crystal; space group; case; method; remark; result
Al2GaC; R-3m, #166; -; HSE06; -; electronic density of states near the Fermi level (within about 0.2 eV) 0.102 states/eV per atom
CrRu5; P-62m; -; PET-OMat-S (machine-learned potential); -; "isotropic shear modulus μ (Hill approximation) 155.3 GPa; Young's modulus (Voigt–Reuss–Hill average) 391.7 GPa; elastic constant C11 469.9 GPa; elastic constant C12 170.5 GPa; elastic constant C13 160.5 GPa; elastic constant C33 536.7 GPa"
CrFe2ZnO6; R3, #146; -; MACE-MPA-0 (machine-learned potential); without LO-TO splitting; highest Γ-point phonon frequency 517 cm^-1
antifluorite dimagnesium carbide; -; -1.5% biaxial strain in the (001) plane; PBEsol+D3(BJ); -; cell volume per atom 12.5 Å^3/atom
TeBr; P-1, #2; on the lattice of TeI; r2SCAN+SOC; -; effective mass of electrons 0.40 m_0
MoNb2TaS8; Pmm2, #25; +0.5% uniaxial strain along [100]; HSE06+D3(BJ); -; theoretical band gap 0.00 eV
Ta6O; C2/m; -; PBEsol; -; cell volume per atom 16.1 Å^3/atom
ordered In0.5Ga0.5N; Pmc21, #26; -; r2SCAN; -; "hole effective mass m_h* harmonically averaged over directions 0.259 m_0; isotropic shear modulus μ (Hill approximation) 78.15 GPa; Young's modulus (Voigt–Reuss–Hill average) 202.3 GPa; ν_VRH 0.294; empirically predicted hardness H_V 11.80 GPa"
GaCuSi2O6; R3, #146; at 20 GPa; GLLB-SC; doubtful; hole effective mass m_h* harmonically averaged over directions 4.185 m_0
Sb4Ta2O11; P-1, #2; +3% biaxial strain in the (001) plane; r2SCAN; -; "hole effective mass m_h* harmonically averaged over directions 2.177 m_0; energy difference ΔE with respect to the unstrained lattice 9.714 meV atom⁻¹; average in-plane stress (σ_xx + σ_yy)/2 (tensile > 0) 3.241 GPa"
PtMoNb2; P4/mmm, #123; -; PET-MAD-S 1.6 (machine-learned potential); -; compression modulus 186 GPa
potassium lutetium sulfide (KLuS2); P63/mmc, #194; -; HSE03; -; effective mass of electrons 0.53 m_0